Q: What does r²SCAN+rVV10 give for double perovskite Ba2MnMoO6?
A: The net moment is 0.50 μB per atom.